At the r2SCAN level, Mg2CdZnO4 (magnesium cadmium zinc oxide) [I-42m] shows a ρ_calc of 4.71 g/cc, a formation energy with respect to competing phases of 99 meV per atom and a cohesive energy E_c of 4.28 eV atom⁻¹.

According to r2SCAN, the Tb-Pd-Ga compound Tb4PdGa12 [Im-3m] has a ρ_calc of 8.33 g/cc, a formation energy with respect to competing phases of -8 meV per atom and an electronic density of states at the Fermi level N(E_F) of 0.19 per eV per atom.

At the r2SCAN level, CuBe2GaS4 (copper beryllium gallium sulfide) [I-4] shows a computed band gap of 2.48 eV.

According to Boltzmann equation in the hybrid HSE06, with Mg's mass set to 176, MgZn3O4 (magnesium zinc oxide) [P-43m] (temperature: 300, mass of: Mg, mass: 176.0) has an average lattice thermal conductivity at 300 K from the Boltzmann transport equation (HSE06, mass of one element changed) of 32.31 W/(m K), a largest principal value of the HSE06 BTE lattice thermal conductivity tensor at 300 K after mass substitution on one element of 32.31 W/(m K), a lattice thermal conductivity along the least conductive direction at 300 K (BTE, HSE06, atomic mass of one element changed) of 32.31 W/(m K), a HSE06 BTE anisotropy factor of κ_lat (max/min over directions) at T = 300 K with the mass of one atomic species changed of 1.00, an average κ_L without isotope scattering at 300 K (HSE06 BTE, one element's mass modified) of 37.99 W/(m K) and a mean relative phonon linewidth at 300 K (BTE, HSE06, one element's mass changed) of 0.68 %.

According to PBEsol, for one domain at 0 K, Li2ZrWO6 (lithium zirconium tungsten oxide) [R3] has an absolute c-axis piezoelectric strain coefficient d_33 of 5.0 pC/N.

At the HSE06, with r2SCAN's spin-orbit correction level, Ga3AlN4 (gallium aluminum nitride) [P3m1] (wavelength: 670, thickness: 2500, diameter: 30, bias: 5, gap: HSE06, bands: semilocal) shows a computed band gap energy E_g of the photodiode material of 3.63 eV.

According to r2SCAN+U, La2MgMoO6 [P-1] has a maximum magnetic moment on an individual atom of 1.07 Bohr magnetons, a spontaneous magnetization of 0.00 T and an energy change from FM to the most stable non-FM ordering of -6 meV per magnetic atom.

According to r2SCAN with the gap of HSE06, with independent particles, CuBSeS [I212121] has a largest principal refractive index at 1550 nm of 2.82.

At the HSE06 level, BaZnCl4 [Pnna] shows an E_f of -2.06 eV atom⁻¹.

At the r2SCAN level, the (111) facet of Fe2MnGe (iron manganese germanide) [Fm-3m] shows a surface energy γ of 1.82 J/m2.

At the HSE06 level, CaMg2UN4 (calcium magnesium uranium nitride) [I4/mmm] shows a computed lowest direct bandgap of 2.66 eV.

At the r2SCAN level, ScZr2Si2 [P4/mbm] (remark: the magnetic order is undecided) shows a total magnetic moment per atom of 0.16 μ_B/atom.

According to r2SCAN+rVV10, TeSe [P1] has a r2SCAN phonon thermal conductivity in the a direction at 300 K from Boltzmann transport theory of 1.27 W/(m K), a BTE-calculated b-direction phonon thermal conductivity κ_ph at 300 K in r2SCAN of 1.14 W/(m K), a lattice thermal conductivity along [001] at 300 K obtained by solving the BTE with r2SCAN force constants of 2.53 W/(m K), a Λ_50 at 300 K (phonon BTE, r2SCAN) of 21.4 nm, an isotopically pure average lattice thermal conductivity at 300 K (r2SCAN, BTE) of 1.61 W/(m K) and a relative weight of four-phonon processes in the scattering of heat-conducting phonons at 300 K (r2SCAN Boltzmann transport) of 6.8 %.

At the HSE06 level, LiCa3OsO6 (lithium calcium osmium oxide) [R-3c] shows a computed band gap of 2.71 eV.

At the r2SCAN level, the (051) facet of CuZn3InS5 (copper zinc indium sulfide) [C2221] shows a surface energy γ of 0.58 J/m2.

At the r2SCAN level, the (100) facet of Sr-Rh-Bi compound SrRhBi [Pnma] shows a work function of 3.87 eV.

According to Boltzmann equation in r2SCAN, Mg3ZnO4 (magnesium zinc oxide) [Cm] has a Wigner coherence term as a fraction of the total lattice thermal conductivity at 300 K (r2SCAN, Boltzmann transport) of 1.00 %, a ratio of largest to smallest principal lattice thermal conductivity at 300 K from the phonon Boltzmann equation at the r²SCAN level of 1.35, a lowest directional κ_L at 300 K (r2SCAN, phonon BTE) of 30.66 W/(m K), a mean ratio of phonon line width to phonon frequency at 300 K (DFT-BTE, r2SCAN) of 0.70 %, a BTE-calculated mean phonon thermal conductivity κ_ph at 300 K using the r²SCAN functional of 34.69 W/(m K) and an isotropically averaged lattice contribution to the thermal conductivity for a crystallite size of 20 nm at 300 K (DFT, r2SCAN) of 10.7 W/(m K).

At the derived from AMSET without the carriers' screening of phonons (r2SCAN's bands fitted to HSE06's, with spin-orbit coupling), and from the phonons' Boltzmann equation (r2SCAN+rVV10) level, Li2SiS3 [Cmc21] shows a maximum p-type thermoelectric figure of merit at 600 K (κ_L scaled from 300 K) of 0.13.

According to r2SCAN, the (101) facet of Cu2Ga2Te3Se [C2] has a surface energy γ of 0.40 J/m2.

According to r2SCAN, Cr3GaC2 (chromium gallium carbide) [P63/mmc] has a bulk modulus B of 150 GPa.

According to strained cells' stresses (r2SCAN), 4H-zinc monosulfide has a longitudinal modulus M passed to AMSET of 126 GPa.

At the r2SCAN+rVV10 level, NiPd2Te2 [Ibam] shows a shear modulus of 28 GPa and an E of 78 GPa.

According to r2SCAN, ScFeGe (scandium iron germanide) [P-62m] has a ρ_calc of 5.87 g/cc, a formation energy with respect to competing phases of 23 meV per atom, a cohesive energy E_c of 4.76 eV atom⁻¹ and an electronic density of states at the Fermi level N(E_F) of 0.24 per eV per atom.

According to r2SCAN, the Y-Mg-In compound YMgIn [P-62m] has a ρ_calc of 4.97 g/cc, a formation energy with respect to competing phases of -84 meV per atom, a cohesive energy E_c of 3.27 eV atom⁻¹ and an electronic density of states at the Fermi level N(E_F) of 0.13 per eV per atom.